DFT results

AgB in P63/mmc / optB88-vdW / heat of formation 0.4 eV per atom
PbSrZr2O6 in Cmmm / DFT-PBEsol / heat of formation -3.0 eV per atom
K2AuBiI6 in Fm-3m / DFT-PBE (remark: doubtful: it includes the strain energy of another functional's geometry) / heat of formation -0.8 eV per atom
Sc2AlB3N6 in P-6 / PET-OMAD-S+D3(BJ) (machine-learned potential) / heat of formation -0.9 eV per atom
TmCo2In7 in I4/mmm / DFT-PBE / heat of formation -0.1 eV per atom
NiAgAl2 in R3m / PET-OMat-S (machine-learned potential) / heat of formation -0.1 eV per atom
ordered Cd0.8Zn0.2Se in I-4m2 / PBEsol+D3(BJ) / heat of formation -0.5 eV per atom
Sn2SiGeSe8 in Pmmm / DFT-r2SCAN / heat of formation -0.1 eV per atom
Ga2AlAs2Sb in P3m1 / PBE+D3(BJ) / heat of formation -0.2 eV per atom
NbNBr in P-3m1 / DFT-PBE (remark: doubtful: it includes the strain energy of another functional's geometry) / heat of formation -0.6 eV per atom
Pb2Sn2SeTe3 in P4/mmm / MACE-MPA-0 (machine-learned potential) / heat of formation -0.4 eV per atom
LuYO3 in P3m1 / DFT-PBE / heat of formation -3.5 eV per atom
SrSnO3 in P4/mbm / DFT (LDA) (remark: doubtful: it includes the strain energy of another functional's geometry) / heat of formation -2.7 eV per atom
YRu4Al8 in I4/mmm / RPBE (remark: doubtful: it includes the strain energy of another functional's geometry) / heat of formation -0.5 eV per atom
cristobalite-type BAsO4 in I-4 / SevenNet-0+D3(BJ) (machine-learned potential) / heat of formation -1.7 eV per atom
MoSeTe in P-6m2 / DFT-PBE (remark: doubtful: it includes the strain energy of another functional's geometry) / heat of formation -0.4 eV per atom